Computed values

Within mTASK, a Ga atom occupying a W lattice site in a sheet of WSeTe (6.25% Ga doping) (remark: doubtful) is found to have an electron work function of 4.59 eV.
Within HSE06 hybrid DFT, a (100) surface slab of Ir2Ti2Y (approximately 8 Å thick, indexed in the ordered unit cell, with Co on the outermost Ir sites) is found to have an electron work function of 3.12 eV.
Within HSE06 hybrid DFT, a (100) surface slab of GaAg2SrS4 (approximately 10 Å thick, indexed in the ordered unit cell, with Te on the outermost S sites) is found to have an electron work function of 6.02 eV.
the (1 0 0) tetragonal BiPd7Te2 surface in I4/mmm (slab thickness = 4.3 Å) was studied in HSE06 hybrid DFT (remark: doubtful), where its electron work function equals 4.38 eV.
The (10-10) surface of EuHgPb in P63mc (8.6 Å film) was studied in HSEsol, where its electron work function equals 4.18 eV.
The (110) surface of SrGaBi in Pnma (8.4 Å film) was studied in GGA-PBEsol, where its electron work function equals 3.48 eV.
Within HSE06 hybrid DFT, the (1 1 1) cubic Bi3Ba surface in Pm-3m (slab thickness = 8.8 Å) is found to have an electron work function of 3.41 eV.
Within DFT-LDA, the (0 1 0) monoclinic Sc6GeTe5 surface in C2/m (slab thickness = 18.3 Å) is found to have an electron work function of 3.59 eV.
the (1 1 0) tetragonal Mo3Ge2Si4 surface in I4/mmm (slab thickness = 9.1 Å) was studied in BEEF-vdW, where its electron work function equals 4.44 eV.
Within GGA-PBEsol, the (100) surface of CaAuAl in P4/nmm (6.4 Å film) is found to have an electron work function of 3.43 eV.
Within PBEsol+D3(BJ), the (0 0 1) monoclinic AlIn2 surface in C2/c (slab thickness = 13.3 Å) is found to have an electron work function of 3.99 eV.
Within r2SCAN+SOC, the (0 1 0) monoclinic Sn2CuPdLa surface in P21/m (slab thickness = 8.9 Å) is found to have an electron work function of 4.08 eV.
the (0 1 0) orthorhombic RhSr2BaO5 surface in Immm (slab thickness = 8.9 Å) was studied in optPBE-vdW, where its electron work function equals 4.18 eV.
the (0 1 0) orthorhombic Ga4PdPtSc2 surface in Amm2 (slab thickness = 6.3 Å) was studied in r2SCAN meta-GGA, where its electron work function equals 4.40 eV.
The (1 0 1) surface of tetragonal terbium oxide telluride (Tb2O2Te) in I4/mmm (slab thickness = 7.4 Å) was studied in GGA-PBEsol, where its electron work function equals 2.60 eV.
Within GGA-PBEsol, the (1 1 0) tetragonal Ni4CoFe2 surface in I4/mmm (slab thickness = 5.2 Å) is found to have an electron work function of 4.91 eV.
Within r2SCAN+SOC, a sheet of Nb2RhS6 in C2/m (1 layer) (remark: doubtful) is found to have an electron work function of 6.12 eV.
Within GGA-PBEsol, the (10-11) surface of Mg3Ga in R-3m (10.4 Å film) (remark: doubtful: the cells may differ in a second way, such as a distortion that only some of them made, so their differences needn't come from the stated change) is found to have an electron work function of 3.73 eV.
Within r2SCAN+rVV10+SOC, the (0001) rhombohedral W3Ti surface in R-3m (slab thickness = 3.7 Å) is found to have an electron work function of 3.75 eV.
Within GGA-PBEsol, the (10-10) surface of hexagonal nickel monogermanide (NiGe) in P6/mmm (slab thickness = 14.3 Å) is found to have an electron work function of 4.71 eV.
the (1 0 0) tetragonal InAg3Ca surface in I4mm (slab thickness = 10.3 Å) was studied in HSE06 hybrid DFT, where its electron work function equals 3.60 eV.
Within GGA-PBEsol, the (1 0 0) orthorhombic InKSe surface in Cmcm (slab thickness = 12.1 Å) (remark: doubtful) is found to have an electron work function of 3.01 eV.
A free-standing 2D crystal of TiHf2Te6 was studied in BLYP, where its electron work function equals 4.63 eV.
Within r2SCAN meta-GGA, a (11-20) surface slab of IrLa2Ca (approximately 8 Å thick, indexed in the ordered unit cell, with Y on the outermost Ca sites) is found to have an electron work function of 2.94 eV.